Calculations on Hf1 La1 O5 Sc1 in P2_1/c, No. 14 with r²SCAN yield a V/N of 12 Å³ per atom. Calculations on Co1 Mo1 Ni1 S4 in I-42d, No. 122 with r2SCAN+rVV10 yield a V/N of 15 Å³ per atom.